S in C2/c, +1.5% biaxial strain in the (100) plane, other dimensions held; HSE06+D3; conduction-band effective mass: 1.10 m_0
C2H8N2 in #14, P = 2 GPa; r2SCAN; conduction-band effective mass: 0.58 m_0
Cs2YbBrCl3 in #65; r2SCAN; conduction-band effective mass: 0.40 m_0
C2N2S2Se in Pnma, +2.4% biaxial strain in the (001) plane; HISS; conduction-band effective mass: 0.80 m_0
NaScAg2Cl6 in #146, P = 6 GPa; optPBE-vdW (remark: doubtful); conduction-band effective mass: 2.32 m_0
KOsF6 (potassium hexafluoroosmate(V)) in #148; LDA (remark: doubtful); conduction-band effective mass: 3.91 m_0
ScMnCl5 in #15; HSE06 (remark: doubtful); conduction-band effective mass: 2.10 m_0
C2BiO3 in #12; LDA; conduction-band effective mass: 2.17 m_0
C6H5FN2 in #2; r2SCAN+D3(BJ) (remark: doubtful); conduction-band effective mass: 5.38 m_0
BaSrGa2F10 in #44; r2SCAN; conduction-band effective mass: 0.58 m_0
C8H8I4 in #14; r2SCAN+D3(BJ); conduction-band effective mass: 1.72 m_0
InGaS3 in Cmc21; rev-vdW-DF2; conduction-band effective mass: 0.19 m_0
NaAgMnH6 in F-43m; PBEsol (remark: doubtful); conduction-band effective mass: 1.06 m_0
CdAl2O4 in Imma, +4.5% biaxial strain in the (001) plane, other dimensions held; r2SCAN; conduction-band effective mass: 0.29 m_0
alpha-strontium metasilicate in #15, -1.5% (010) biaxial strain, out-of-plane dimension fixed; PBEsol; conduction-band effective mass: 0.46 m_0
In3GaSe3S in R3m, +1.2% shear strain between [11-20] and [0001]; LDA; conduction-band effective mass: 0.08 m_0
Al3N2As in #36, under biaxial strain of +0.75% in the (001) plane; TM; conduction-band effective mass: 0.34 m_0
C4Cl6 in C2/m; HSE06+D3(BJ); conduction-band effective mass: 1.60 m_0
Hf2PtS6 in #164; LDA; conduction-band effective mass: 0.54 m_0
PbAs2O6 in #162, keeping the PbV2O6 lattice; PBEsol; conduction-band effective mass: 0.37 m_0
HfO3 in #63, under biaxial strain of -0.5% in the (010) plane; rev-vdW-DF2; conduction-band effective mass: 0.98 m_0
MgZnPb4Sn2Se4S4 in #6; PBEsol (remark: doubtful: the gap is so narrow that the bands may be inverted); conduction-band effective mass: 0.24 m_0
In2Al3P5 in #160, under biaxial strain of -1% in the (0001) plane; TPSS; conduction-band effective mass: 0.34 m_0
Ba4Ca2SnGeTe8 in #12; r2SCAN; conduction-band effective mass: 0.42 m_0